Simulation summary

orthorhombic NaAs (space group P2$_{1}$2$_{1}$2$_{1}$, #19) by r2SCAN → elastic constant (C44) 6.8 GPa, elastic constant (C55) 18.8 GPa, elastic constant (C66) 5.8 GPa
ErCu2Ge2 (space group I4/mmm, No. 139) by r2SCAN → vibrational free energy (50 K) 27 meV/atom, vibrational free energy (100 K) 23 meV/atom, vibrational free energy (200 K) 2 meV/atom, vibrational free energy (298 K) -31 meV/atom, vibrational free energy (600 K) -174 meV/atom, vibrational free energy (1000 K) -423 meV/atom
CdRh2O4 (space group Fd-3m), at 300 K by r2SCAN → frequency below which heat is carried in 100 nm grains (50%) 125 cm-1, frequency below which heat is carried in 100 nm grains (90%) 264 cm-1
orthorhombic BiCu$_{2}$O$_{2}$(AsO$_{4}$) (space group Pnma, #62) by r2SCAN → mean phonon frequency (Bi) 104 cm-1, mean phonon frequency (Cu) 211 cm-1, mean phonon frequency (As) 321 cm-1, mean phonon frequency (O) 440 cm-1
orthorhombic Ca$_{2}$LaTaN$_{4}$ (space group Pmn2$_{1}$, #31) by r2SCAN → highest phonon frequency 814 cm-1, highest longitudinal phonon frequency at gamma 799 cm-1, mean phonon frequency 329 cm-1, Debye temperature of the mean phonon frequency 630 K, widest phonon gap 63 cm-1, zero point energy 61.1 meV/atom
rhombohedral RhF$_{3}$ (space group R-3c, #167), at 300 K by r2SCAN → lattice thermal conductivity (a) 22 W/(m K), lattice thermal conductivity (b) 22 W/(m K), lattice thermal conductivity (c) 35 W/(m K)
monoclinic TiSn$_{9}$O$_{20}$ (space group C2/m, #12) by r2SCAN → formation energy -2.0 eV/atom
monoclinic CsRbZnBr$_{4}$ (space group P2$_{1}$/m, #11) by r2SCAN+rVV10 → isochoric specific heat at 298 K 0.283 J/(g K)
Nb2Se9 (space group P-1) by r2SCAN → Frohlich coupling (hole) 2.4, Frohlich coupling (electron) 1.4
ZrGeSe3S (space group Cmc21, No. 36) by r2SCAN + SOC (remark: The undoped crystal's own electrons and holes change the coefficient by 10 μV/K or more up to 10¹⁸ per cm³ at 900 K, and the second set's often at heavier doping and lower temperature too. Those values hang on the gap, and on giving electrons and holes the same relaxation time. r2SCAN usually makes a gap too narrow. HSE06 gives these bands a gap of 1.24 eV) → undoped conductivity over relaxation time (a, 600 K) 0.0015 ×10¹⁸ per Ω m s, undoped conductivity over relaxation time (a, 900 K) 0.051 ×10¹⁸ per Ω m s, undoped conductivity over relaxation time (b, 600 K) 0.00062 ×10¹⁸ per Ω m s, undoped conductivity over relaxation time (b, 900 K) 0.017 ×10¹⁸ per Ω m s, undoped conductivity over relaxation time (c, 600 K) 0.0013 ×10¹⁸ per Ω m s, undoped conductivity over relaxation time (c, 900 K) 0.037 ×10¹⁸ per Ω m s
triclinic K$_{3}$GeO$_{3}$(NH$_{2}$) (space group P-1, #2) by r2SCAN → rms displacement at 298 K (K, a) 0.138 Å, rms displacement at 298 K (K, b) 0.136 Å, rms displacement at 298 K (K, c) 0.126 Å, rms displacement at 298 K (Ge, a) 0.097 Å, rms displacement at 298 K (Ge, b) 0.101 Å, rms displacement at 298 K (Ge, c) 0.098 Å
tetragonal Ba$_{4}$CaTi$_{5}$O$_{15}$ (space group P4/mmm, #123) by HSE06 → electronic permittivity 5.35, refractive index 2.31, birefringence 0.003, reflectance below the gap 0.157, electronic polarisability 44.1 Å³ per formula unit
tetragonal NaZnAs (space group P4/nmm, #129) by r2SCAN → vibrational free energy (50 K) 25 meV/atom, vibrational free energy (100 K) 21 meV/atom, vibrational free energy (200 K) -1 meV/atom, vibrational free energy (298 K) -34 meV/atom, vibrational free energy (600 K) -179 meV/atom, vibrational free energy (1000 K) -431 meV/atom
kosnarite (KZr$_{2}$(PO$_{4}$)$_{3}$) by r2SCAN → rms displacement along one axis at 0 K (K) 0.076 Å, rms displacement along one axis at 0 K (Zr) 0.033 Å, rms displacement along one axis at 0 K (P) 0.040 Å, rms displacement along one axis at 0 K (O) 0.064 Å
AgVTeO6 (space group P-31c), holes by HSE06 + SOC → Seebeck coefficient at 600 K (doping 1e+18 per cm³) 732 μV/K, Seebeck coefficient at 600 K (doping 1e+19 per cm³) 534 μV/K, Seebeck coefficient at 600 K (doping 1e+20 per cm³) 337 μV/K, Seebeck coefficient at 600 K (doping 1e+21 per cm³) 155 μV/K
MgZnPtO4 (space group Imma) by r2SCAN + SOC → undoped Seebeck coefficient with scattering by density of states (900 K) -724 μV/K